1. Sc4TiIr5 (space group P4/mmm), (110) surface, 8.7 Å film: r²SCAN+SOC density of states within about 0.2 eV of the Fermi energy 0.682 states/eV per atom
2. triclinic W₂La₂O₉, Y-for-W substitution (6-fold site), 1 in 4: r2SCAN substitutional energy 4.34 eV
3. La6SbTe3S2 (space group C2/m), (010) surface, 19.6 Å film: r²SCAN+SOC density of states within about 0.2 eV of the Fermi energy 0.567 states/eV per atom
4. cubic SrNaAs(110) slab (space group F4̄3m, No. 216), 7.6 Å film: MACE-MPA-0 (machine-learned potential) surface energy σ 0.52 J/m²
5. Mg5In (space group Cmmm), neutral Mg-on-In antisite, 36-atom cell: GAM density of states within about 0.4 eV of the Fermi energy 0.456 states/eV per atom
6. trigonal Ni₂LaMgP₂(112̄0) slab (space group P3̄m1, No. 164), 7.9 Å film: HSE06 theoretical bandgap 0.00 eV
7. BaCu2In (space group R-3m), neutral O interstitial, 32-atom cell: HSE06 density of states within about 0.4 eV of the Fermi energy 0.405 states/eV per atom
8. monoclinic ordered Hf₀.₅ZrTi₀.₅S₃O (space group C2, No. 5): CAM-B3LYP theoretical bandgap 4.20 eV
9. Cu2ZnSiSe4 (space group P1): PBEsol atomic volume 20.8 Å³ per atom
10. NiSi, (001) slab, about 8 Å thick, with Pt for the outermost Ni: vdW-DF-cx density of states within about 0.2 eV of the Fermi energy 0.375 states/eV per atom
11. hexagonal Bi₂Si₃O₉ (space group P6₃/m, No. 176), Fe-for-Si substitution, 1 in 6: r2SCAN total spin moment ms of the cell 4 μB, max. atomic spin moment ms 3.077 μB
12. monoclinic ordered W₀.₈Mo₀.₂S₁.₂Te₀.₈ (space group Cm, No. 8), two-dimensional (2D) nanosheet, 2 layers: LDA (remark: doubtful) valence band maximum below the vacuum level 4.50 eV
13. monoclinic ZrTl₂Br₆(110) slab (space group C2/m, No. 12), 11.9 Å film: HSE12 (remark: doubtful: it includes the strain energy of another functional's geometry) surface energy σ 0.02 J/m²
14. monoclinic ordered In₀.₅Al₀.₅Se₀.₇₅S₀.₂₅ (space group Cm, No. 8): SevenNet-0 (machine-learned potential) enthalpy of formation -0.71 eV/atom
15. hexagonal PdTiGe (space group P6̄m2, No. 187), neutral Ti antisite on the Pd site, 36-atom cell: PBEsol density of states within about 0.4 eV of the Fermi energy 0.697 states/eV per atom
16. monoclinic Hf₃Sc₂YCN₅ (space group Cm, No. 8): PET-OMAD-S (machine-learned potential) enthalpy of formation -1.86 eV/atom
17. cubic ZnNi₂Mn (space group Fm3̄m, No. 225), neutral Ni antisite on the Mn site, 32-atom cell, from the pure elements: PBEsol defect formation enthalpy ΔHf 0.08 eV
18. rhombohedral Sb₂Se₂Te (space group R3m, No. 160), Fe-for-Sb substitution (next to 3 Se and 3 Te), 1 in 14: HSE06 theoretical max. energy gap near EF 0.707 eV, theoretical HOMO-LUMO energy gap ΔEHL 0.707 eV, total spin moment ms of the cell 5 μB, max. atomic spin moment ms 3.878 μB
19. tetragonal ordered In₀.₇₅Ga₀.₂₅P₀.₅As₀.₅ (space group P4̄m2, No. 115): r2SCAN lattice constant a 4.161 angstrom, c 23.67 angstrom
20. trigonal Co₂Fe₇(101̄0) slab (space group P3̄m1, No. 164), 6.9 Å film: HSE03 (remark: doubtful: it includes the strain energy of another functional's geometry) surface energy σ 2.39 J/m²
21. monoclinic SnHf₂Se₆ (space group C2/m, No. 12), two-dimensional (2D) nanosheet, 2 layers: r2SCAN E_vac − E_CBM 5.41 eV
22. rhombohedral ordered Cd₀.₆Hg₀.₂Zn₀.₂S (space group R3m, No. 160): HSE06 atomic volume 24.5 Å³ per atom
23. Ba2ZnNAs (space group P21/m), Al substituting for Zn, 1 in 8: PBEsol (remark: doubtful) total spin moment ms of the cell 0.162 μB, max. atomic spin moment ms 0.003 μB
24. In2GaTe2Se (space group I4mm), neutral Ga vacancy, 30-atom cell: HSE06 density of states within about 0.4 eV of the Fermi energy 0.345 states/eV per atom